Computed values

amorphous gallium-zinc oxide (1:5 Ga:Zn), Zn atom (bonded to 4 O at 1.94 to 2.01 Å) (the lower in coupling of 2 such), defect-free quenched configuration #5 by r²SCAN with semicore states (remark: such values missed their lab check; a learned potential made the glass) → quadrupole coupling C_Q of ⁶⁷Zn 7.1 MHz
amorphous Ga-Zn oxide (Ga:Zn = 1:1), Zn atom (bonded to 4 O; 3.60 Å from the defect) at an O vacancy (charge 0; the missing O was bonded to 2 Ga and 1 Zn; nearest metals Ga at 1.5 Å, Ga at 1.7 Å, Ga at 3.5 Å, Ga at 3.6 Å and Zn at 3.6 Å) by LAK on r²SCAN geometries (remark: such values missed their lab check; a learned potential made the glass; includes a lasting rearrangement of the glass; the sign means little, as η is near 1) → quadrupole coupling C_Q of ⁶⁷Zn -15.0 MHz
amorphous gallium-zinc oxide (1:2 Ga:Zn), Zn atom (bonded to 4 O at 1.93 to 2.09 Å), defect-free quenched configuration #4 by LAK on r²SCAN geometries (remark: such values missed their lab check; a learned potential made the glass) → quadrupole coupling C_Q of ⁶⁷Zn 37.8 MHz
amorphous In-Zn oxide (In:Zn = 1:2), Zn atom (bonded to 4 O; 3.44 Å from the defect) at interstitial H (charge -1; as a hydroxyl; nearest metals In at 2.4 Å, Zn at 2.5 Å, Zn at 2.5 Å, In at 2.6 Å and Zn at 3.4 Å) by HSE06 on r²SCAN geometries (remark: such values missed their lab check; a learned potential made the glass; it may ionize in a larger cell; metals trap two of the electrons, and in HSE06 such forms are almost never as stable as charge +1) → quadrupole coupling C_Q of ⁶⁷Zn 14.3 MHz